Compound; Space group; Case; Theory; Remark; Result
hydroxyl-terminated wurtzite ZnO(0001) with bridging OH at a surface density of 5.6 nm⁻²; -; "F atom (bonded to Mo; accepting an H bond from O; one of 5 alike) of intact adsorbed MoF6, θ = 0.92 nm⁻²"; HSE06 ΔSCF on r2SCAN+rVV10 geometries; "not checked against measurements; the slab has an unscreened polarization field; partly dissociated, with a bond stretched by over 18%; a bond of the surface opens"; F 1s BE shift (reference: F attached to Mo in MoF6 vapor) -5.52 eV
the reaction CH3OH* → CH3O* + H* on Si/Ti-terminated C54-TiSi2(131) (axes a < b < c); -; -; rev-vdW-DF2; -; "transition-state O–H bond length for the bond being broken 1.32 Å; ν_imag of the transition state (magnitude, slab frozen) 1245 cm⁻¹; transition-state net Bader charge of the adsorbate -0.42 e; ZPE correction to Ea,fwd -0.20 eV"
ferroelectric orthorhombic hafnia; -; magnesium–scandium complex (Mg_{Hf}–Sc_{Hf}), charge 0, spin 1/2, about C1 symmetry, nucleus: Mg with 7 O at 1.98 to 2.43 Å, part of the defect, 2.43 Å from the atom with the most spin; PBEsol on HSE06 geometries; "a lower, rearranged state exists; the electron may be partly the host's own; the isotropic part lacks core polarization"; "isotropic hyperfine constant a(²⁵Mg) 0.87 MHz; anisotropic ²⁵Mg hyperfine coupling constant b (A∥ = a + 2b) -0.18 MHz"
the reaction Sc(Me-amd)Cp2* → Sc(CH3NC(CH3)NCH2)Cp2* + H* on Sc/Si-terminated ScSi(010) (axes c < a < b); -; Me-amd: N,N'-dimethylacetamidinate; optB88-vdW//rev-vdW-DF2; "the same calculation in rev-vdW-DF2 missed its lab check; an adsorbate's ring lies on the surface, and has nearly left its metal; further bonds break past the saddle"; transition-state energy relative to the adsorbed reactant 1.07 eV
diamond cubic silicon; -; tellurium–oxygen complex (Te_{Si}–O_{i}), charge +1, spin 1/2, about Cs symmetry, nucleus: Si with 4 Si at 2.35 to 2.36 Å, 5.78 Å from the atom with the most spin, mean of 2 alike; DD-PBE0 on HSE06 geometries; "probably depends on the cell's size; the isotropic part lacks core polarization"; "²⁹Si a_iso -22.8 MHz; axial spin-dipolar term b of the ²⁹Si A-tensor (A∥ = a_iso + 2b) -0.35 MHz"
amorphous InGaZnO4 quenched at 270 K/ps; -; "Ga atom (bonded to 4 O; 2.54 Å from the defect) at an O vacancy with one H 4.6 Å away (charge +1; as H on metal; the missing O was bonded to 1 In and 3 Zn; the metals nearest to the vacant site are Zn at 1.9 Å, Zn at 2.3 Å, In at 2.6 Å, Zn at 2.9 Å and Ga at 3.2 Å)"; DFT (r2SCAN); "such values missed their lab check; a learned potential made the glass; includes a lasting rearrangement of the glass; the sign means little, as η is near 1"; "⁷¹Ga C_Q -18.0 MHz; asymmetry parameter of the nuclear quadrupole interaction 0.95"
amorphous La2Si2O7; -; reaction La-O + NH3 → La-NH2 + H-O of one molecule with one La-O bond, at one 2.36 Å bond picked for a low transition state, with the attacked La bonded to 7 O, and the leaving O to 3 La at angles of 109° and 110° to the bond; PBE0-D3(BJ) on r2SCAN+rVV10 geometries; a learned potential made the glass; "calculated gamma-point energy gap of the simulation cell before exposure to the molecule 6.59 eV; calculated Eg(Γ) of the cell in the reactant complex 6.61 eV"
AlH3(N(CH3)3) adsorbed on Al/Co-terminated CoAl(110) precovered with 17.6 Co per nm²; -; 0.91 nm² of surface per periodic cell; rev-vdW-DF2; "an adsorbed state may be short-lived; it may split as it lands"; "Bader charge on the adsorbate (net) 0.40 e; adsorption-induced work function change -1.78 eV; highest harmonic wavenumber of the adsorbate 3044 cm⁻¹"
Pca2₁ HfO2 with 6.25% La on cation sites, compensated by vacancies on 1.56% of O sites; -; (001) film with εxx = εyy = 0% in the film plane, one Hf30La2O63 SQS supercell, homogeneous reversal, former spacer layers carrying the polarization afterwards and former polar layers acting as spacers; HSE06 on r2SCAN+rVV10 geometries; "not checked against measurements; may be too low, as this method's own top may lie elsewhere"; switching barrier Eb 36.4 meV per formula unit
(101) surface of α-cristobalite SiO2 with 4.9 Q³ silanols/nm²; -; "band of the Hf-N stretch of N bonded to two C and Hf (mixed with the N-C stretch of CH2 bonded to C and N; the 2nd highest in wavenumber of 3 such; one mode per cell) at the reacting site after the step O-H* + Hf(NEtMe)4 → O-Hf(NEtMe)3* + HNEtMe, cell covering 1.6 square nanometres"; rev-vdW-DF2; "such values missed their lab check in r2SCAN+rVV10; the product may have lower forms"; harmonic vibrational wavenumber ν̃ 505 cm⁻¹
pristine tungsten (110) substrate; -; "C atom (in C2H5; bonded to 2 H and C, and to 3 W of the surface; one of 2 alike) of the adsorbed product of the step ZnEt* → Zn* + Et* (earlier: ZnEt2 dissociates at its bond to Et), θ = 0.88 nm⁻²"; r2SCAN+rVV10; the product may have lower forms; "bond distance R(C–H) 1.13 Å; C–C bond length 1.52 Å; shortest C(adsorbate)–W(surface) bond length 2.26 Å; d_max(C–W_surf) 2.46 Å; vertical distance above the highest heavy atom of the adsorbate-free surface 1.8 Å"
heavily Br-doped In2O3 (Ia-3) with 1.04% substitution on the O sublattice (4.8×10²⁰ cm⁻³); -; regularly spaced neutral dopants, constrained to the pristine r2SCAN cell, no SO coupling; TASK on r2SCAN geometries; not checked against measurements; εF − εc for the undoped host with a jellium background at matched electron concentration 0.761 eV
ordered Mg0.25Zn0.75Se; P-43m, no. 215; hafnium on the zinc site (Hf_{Zn}), chemically ordered alloy; hybrid DFT (HSE06); "spin-orbit coupling matters here, and is left out; less sure for a partly filled d or f shell; the host's gap may be too narrow"; "transition level ε(1+/2+) measured from the VBM 1.84 eV; transition level ε(1+/2+) measured down from the CBM 0.80 eV"
(100) surface of Si0.5Ge0.5 with each dimer capped by OH at silicon and H at germanium, the groups alternating sides along the row; -; Hf atom (bonded to 4 Cl, and to O of the surface) of intact adsorbed HfCl4, θ = 0.82 nm⁻²; r2SCAN on r2SCAN+rVV10 geometries; one random arrangement of the alloy; Bader effective charge of hafnium in the ground state 2.39 e
triniobium aluminide (Nb3Al); Pm-3n, no. 223; isolated 0.2 nm thick (100) slab, 1-atomic-layer film, top and bottom Al/Nb-terminated, 300 K, current along whichever in-plane ⟨100⟩ axis conducts more; DFT (r2SCAN); "not checked against measurements; magnetic here, unlike the bulk, perhaps spuriously; functionals differ widely on its moments; another spin state competes"; "ballistic conductance divided by width (Gb/W) 2.67 G₀/nm; conductance per unit cross-section in the ballistic limit 1.06 ×10¹⁵ S/m²; ballistic conductance per unit area relative to bulk 1.10; conductivity relative to bulk at the same constant relaxation time 3.85; majority-spin fraction of the ballistic conductance 62 %"
near-interfacial H_i defect in the a-Al2O3/single-layer MoS2 heterostructure; -; site in a-Al2O3 at 5.7 Å from interface no. 2, bound to 1 O in the +1 state and to 2 Al in the -1 state; HSE06+D3(BJ); "one site in one model; this method missed its lab check"; isotropic HFCC (1H) of the atom with the largest spin population, charge state 0 1164.2 MHz
gas-phase protolysis Ta((CH3)3CN)(N(CH3)2)3 + CH3CH(CH3)OH → Ta(CH3CH(CH3)O)((CH3)3CN)(N(CH3)2)2 + HN(CH3)2; -; -; transition-state theory with Eckart tunneling on PBE0-D3(BJ)//ωB97X-D3(BJ); "the same calculation in ωB97M-V missed its lab check on rates; overstated, as the saddle lies below the reactants"; "base-10 logarithm of the limiting high-pressure rate constant k∞ in cm³ molecule⁻¹ s⁻¹ at 100 °C -12.3; base-10 logarithm of the limiting high-pressure rate constant k∞ in cm³ molecule⁻¹ s⁻¹ at 200 °C -13.2; base-10 logarithm of the limiting high-pressure rate constant k∞ in cm³ molecule⁻¹ s⁻¹ at 300 °C -13.7; base-10 logarithm of the limiting high-pressure rate constant k∞ in cm³ molecule⁻¹ s⁻¹ at 400 °C -14.0"
thermal ALD of MoSi2 on Mo/Si-terminated tetragonal MoSi2(110) from MoH2Cp2, then Si2Cl6, then H2; -; doses: 10 Pa for 2 s then 100 Pa for 10 s then 100 Pa for 10 s, with 5 s purges; a mean-field microkinetic model on optB88-vdW//rev-vdW-DF2 (worse than guessing on published processes); "this model missed its lab check; the precursor already loosens a ligand as it lands; the model has no sink for the precursor's carbon, so any that stays limits growth; some by-products' volatility is assumed; no growth of MoSi2, with solid C favoured; that may be false, as this functional puts deposition too far uphill"; "net growth per cycle (GPC) of Mo at 100 °C 0.00 atoms/nm²; net growth per cycle (GPC) of Si at 100 °C 0.00 atoms/nm²; net growth per cycle (GPC) of Mo at 200 °C 0.00 atoms/nm²; net growth per cycle (GPC) of Si at 200 °C 0.00 atoms/nm²; net growth per cycle (GPC) of Mo at 300 °C 0.00 atoms/nm²; net growth per cycle (GPC) of Si at 300 °C 0.00 atoms/nm²"
4H-silicon carbide; P6_3mc, no. 186; germanium–silicon complex (Ge_{Si}–Si_{C}), Si_h–C_k site pair, total magnetization 1 μ_B (q = +1) and 0 μ_B (q = 0); HISS; "the same atoms are lower as another defect; such values missed their lab check"; emission FWHM at 0 K for electron capture in charge state +1 0.44 eV
Pca2_1 Hf0.5Zr0.5O2(111) ferroelectric capacitor with Pt(111) electrodes under short-circuit boundary conditions; -; 6 cation planes thick, ordered alloy, fcc Pt strained to fit the film, abrupt single-domain model, polarization counted from cubic fluorite, polarized from bottom to top, with one O vacancy just above cation plane 4 from the bottom (by its place in the cubic fluorite), on a site that is threefold in the bulk, one per 45 Å², neutral cell, planes counted from the interface that the polarization points away from; r2SCAN+rVV10; "not checked against measurements; an electrode reconstructed; the defect may be spread over several sites"; "layer-resolved defect-induced band shift vs. EF (cation layer 1) -0.23 eV; layer-resolved defect-induced band shift vs. EF (cation layer 2) -0.24 eV; layer-resolved defect-induced band shift vs. EF (cation layer 3) -0.45 eV; layer-resolved defect-induced band shift vs. EF (cation layer 4) -0.45 eV; layer-resolved defect-induced band shift vs. EF (cation layer 5) -0.40 eV; layer-resolved defect-induced band shift vs. EF (cation layer 6) -0.14 eV"
transition state of the gas-phase reaction Al(CH3CH(CH3)O)(CH3)2 + Si(OH)3(Si(OH)3) → Al(CH3CH(CH3)O)(Si(OH)3)(CH3) + Si(OH)3(CH3); -; "singlet path, step 2 of 2; second reactant: a molecular model of an oxygen vacancy, which is an Si-Si bond; surface modeled: silica"; ωB97X-D3(BJ); another of the model's groups binds in the highest saddle, which may lie too low; "Si–C distance (bond formed in the reaction) 1.85 Å; Mayer bond order of the Si–C bond formed in the reaction 1.18"
amorphous Ga2O3 (a-Ga2O3); -; "O atom (bonded to 3 Ga; 3.77 Å from the defect) at interstitial H (charge -1; as a hydroxyl; nearest metals Ga at 2.4 Å, Ga at 2.4 Å, Ga at 2.5 Å, Ga at 3.0 Å and Ga at 3.2 Å)"; HSE06 on r2SCAN geometries; "such values missed their lab check; a learned potential made the glass; metals trap two of the electrons"; C_Q(¹⁷O) 4.53 MHz
amorphous indium gallium zinc oxide with an atomic ratio of In:Ga:Zn = 10:1:1; -; "Zn atom (bonded to 5 O; 3.86 Å from the defect) at an O vacancy holding one H (charge +1; as H on metal; the missing O was bonded to 3 In and 1 Ga; nearest metals Ga at 1.9 Å, In at 2.3 Å, In at 2.5 Å, In at 2.8 Å and In at 3.5 Å)"; HSE06 on r2SCAN geometries; "such values missed their lab check; a learned potential made the glass"; ⁶⁷Zn quadrupolar coupling constant C_Q 15.7 MHz
bare bixbyite Y2O3(111); -; reaction Y(SCH3)* + CH3SH(g) → Y(SCH3)2* + H* (on O) at a top Y atom (originally bonded to 5 O), 1.94 nm² cell; r2SCAN+rVV10; "not checked against measurements; a state may be metastable"; reaction energy of ligand uptake -1.23 eV